First-principles data

dielectric-dependent PBE0 gives the GaN–a-Ta$_{0.8}$Y$_{0.2}$O$_{1.4}$N$_{0.6}$ interface (remark: a learned potential made the glass) a calculated energy gap of the insulator of 3.987 eV. r2SCAN+rVV10 gives Ge$_3$N$_4$(10-10) with a Cr$_2$AlC(0001) overlayer a minimum distance across the interface d$_{min}$ of 1.96 Å and an interfacial dipole of 0.84 eV. DFT-r2SCAN predicts that a-Al$_2$O$_3$ covered by crystalline HfAlN$_2$, interfacial oxygen 7 nm⁻² (remark: a learned potential made the glass) has a vacuum work function of the electrode cleaved from the insulator of 5.831 eV. r2SCAN+rVV10 gives Pm-3m TmTl(111) on P21/c La2Si2O7(001) a minimum distance across the interface d$_{min}$ of 2.23 Å and an interfacial dipole of 1.36 eV.